{"formula": "Sn5HgSe6", "sg": "C2/m", "case": "Bi substituting for Sn (site 1 of 3), 1 in 15", "xc": "r²SCAN", "density of states within about 0.4 eV of the Fermi energy [states/eV per atom]": 0.253}
{"formula": "L12 TaCo3", "case": "Sn incorporated on the Ta sublattice, 1 out of 8", "xc": "HSE06", "density of states within about 0.4 eV of the Fermi energy [states/eV per atom]": 0.301}
{"formula": "Sc3Ge2", "sg": "#148", "case": "neutral vacant Sc site (13-fold site), 30-site supercell", "xc": "r²SCAN+rVV10", "density of states within about 0.4 eV of the Fermi energy [states/eV per atom]": 0.544}
{"formula": "LaMnAl11", "sg": "#2", "case": "Zn incorporated on the Al sublattice (next to 10 Al), 1 out of 22", "xc": "HSE03", "density of states within about 0.4 eV of the Fermi energy [states/eV per atom]": 0.379}
{"formula": "SrRu2GeP", "sg": "I4mm", "case": "Co substituting for Ru, 1 in 10", "xc": "PBEsol", "density of states within about 0.4 eV of the Fermi energy [states/eV per atom]": 0.426}
{"formula": "NbCuAl", "sg": "#107", "xc": "r²SCAN+SOC", "density of states within about 0.4 eV of the Fermi energy [states/eV per atom]": 0.380}
{"formula": "TaSeS", "sg": "#8", "xc": "HSE06+D3(BJ)", "density of states within about 0.4 eV of the Fermi energy [states/eV per atom]": 0.363, "mixing energy relative to TaS2 and TaSe2 in the R-3m structure [meV atom⁻¹]": 0.506}
{"formula": "YPt2Zn", "sg": "#123", "case": "neutral vacant Y site, 32-site supercell", "xc": "PBEsol", "density of states within about 0.4 eV of the Fermi energy [states/eV per atom]": 0.311}
{"formula": "MgSc2In", "sg": "#123", "case": "Cd incorporated on the In sublattice, 1 out of 8", "xc": "LDA", "density of states within about 0.4 eV of the Fermi energy [states/eV per atom]": 0.940}
{"formula": "GaAl3N2Sb2", "sg": "#35", "case": "Ge incorporated on the Sb sublattice, 1 out of 8", "xc": "r²SCAN+SOC", "density of states within about 0.4 eV of the Fermi energy [states/eV per atom]": 0.231}
{"formula": "Ca3N", "sg": "#193", "case": "C incorporated on the N sublattice, 1 out of 6", "xc": "LDA", "density of states within about 0.4 eV of the Fermi energy [states/eV per atom]": 0.581}
{"formula": "TiAlN", "sg": "#119", "case": "neutral vacant Ti site, 30-site supercell", "xc": "r²SCAN", "remark": "doubtful: the average over energy may be far from the value at the Fermi level itself, and can even change the other way", "density of states within about 0.4 eV of the Fermi energy [states/eV per atom]": 0.478}
{"formula": "InCoF6", "sg": "R-3", "case": "Pb substituting for In, 1 in 4", "xc": "r²SCAN+rVV10", "remark": "doubtful: the run may have ended in a false, metastable or unconverged electronic or spin state", "density of states within about 0.4 eV of the Fermi energy [states/eV per atom]": 0.228, "spin polarisation in the vicinity of the Fermi level [%]": -100}
{"formula": "ZrNbRu2", "sg": "#123", "case": "Mo incorporated on the Zr sublattice, 1 out of 8", "xc": "r²SCAN", "density of states within about 0.4 eV of the Fermi energy [states/eV per atom]": 0.557}
{"formula": "ScWF6", "sg": "#225", "case": "neutral vacant W site, 32-site supercell", "xc": "PBEsol", "density of states within about 0.4 eV of the Fermi energy [states/eV per atom]": 0.736}
{"formula": "RhPtPd6", "sg": "P4/mmm", "case": "Co substituting for Pd (next to 8 Pd, 2 Pt and 2 Rh), 1 in 24", "xc": "r²SCAN", "density of states within about 0.4 eV of the Fermi energy [states/eV per atom]": 1.215, "spin polarisation in the vicinity of the Fermi level [%]": -27.80, "largest single-site spin moment (m_max) [μB]": 2.428}